r²SCAN, of the electrons alone, at long wavelengths run on AgNbO3 in R3c finished: refractive index n = 2.486, birefringence = 0.128
r²SCAN+rVV10 run on NaC4 in #71 finished: density ρ = 1.53 g/cm^3, energy relative to the most stable decomposition products = 32 meV per atom, E_coh = 6.36 eV per atom, D(EF) = 0.19 per eV per atom
r2SCAN run on ordered Ta0.5Nb0.5Zn2Ga in #123 finished: formation energy per atom = -0.25 eV per atom
r2SCAN run on ordered MgSe0.5S0.5 in #122, (112) facet finished: surface energy σ = 0.71 J/m²
an optimally tuned hybrid (PBE-based, with a spin-orbit correction) run on MgIn2GeN4 in I-4 finished: min. direct gap minus Eg (optimally tuned hybrid DFT) = 0.00 eV
linear response in r²SCAN run on Ca3ZnAl2Si3 in P-62m, spin-orbit: if heavy finished: dimensionless e-ph coupling constant = 0.52
r²SCAN+rVV10 run on K2Cu2TiS4 in #132 finished: cell volume per atom = 21.4 A^3/atom
r2SCAN run on Sr2AlTa3O11 in #167 finished: formation energy per atom = -3.26 eV per atom
r²SCAN+U run on Zn2VO4 in #74 finished: formation energy per atom = -2.02 eV per atom
r²SCAN+U run on CoGeNb2O8 in C2/m finished: cell volume per atom = 10.9 A^3/atom
r2SCAN run on hexagonal C40 TiSi2, (22-43) facet finished: surface energy σ = 1.85 J/m²
r2SCAN run on Y5Zn2Bi in #140 finished: formation energy per atom = -0.51 eV per atom
r2SCAN run on CsAu2In3 in #164 finished: bulk modulus K = 31 GPa
r2SCAN run on Ga2Ti2O7 in #12 finished: formation energy per atom = -2.74 eV per atom
r²SCAN+rVV10 run on KBa2AlTe4 in #62, temperature: 300 finished: c-axis lattice thermal conductivity at 300 K from the Boltzmann transport equation with r2SCAN = 0.33 W/m·K
PBEsol run on HfTi2Mo in #216, (310) facet finished: surface energy σ = 2.02 J/m²
full matrix elements in PBEsol, on HSE06's bands run on 3C-SiC, carriers: electrons finished: μn computed using full matrix elements = 2300 cm²/(V s)
r2SCAN run on Ti2InN in P63/mmc finished: bulk modulus K = 150 GPa
AMSET without the carriers' screening of phonons (r²SCAN's bands fitted to HSE06's, with spin-orbit coupling) run on Pd3SnO8 in #3 finished: POP share of the total electron scattering rate at 900 K (pure crystal) = 84 %, thermoelectric power factor (PF) anisotropy ratio, best/worst axis, with electron doping optimised for the best axis (AMSET, T = 900 K) = 2.1, AMSET power factor at 900 K and optimal electron doping along the most favourable axis = 27.3 μW/(cm K²), electron conductivity σn at 900 K (10¹⁹ electrons/cm³, AMSET) = 16 S/cm, electron mobility at n = 10¹⁹ cm⁻³ and 900 K (AMSET) = 10 cm²/(V s)
PBEsol run on Ti5RhSb3 in #193 finished: bulk modulus K = 134 GPa
r2SCAN run on Po2Te in #12 finished: G = 15 GPa, tensile modulus = 39 GPa
r2SCAN run on NaCa3Gd4Ti3Ta4NbO28 in P1, (1-10) surface finished: surface energy σ = 1.11 J/m²
r2SCAN run on GaAlTeO6 in #102 finished: density ρ = 5.92 g/cm^3, energy relative to the most stable decomposition products = 3 meV per atom, E_coh = 4.88 eV per atom
r²SCAN+U with independent particles and HSE06's gap, where absorption reaches 1 per μm run on NiMn2O4 in P4122, gap: HSE06, wavelength: 589, thickness: 500 (remark: by direct transitions alone, 0.32 eV above the indirect gap) finished: photon energy at which the absorption coefficient reaches 1 μm⁻¹ = 2.29 eV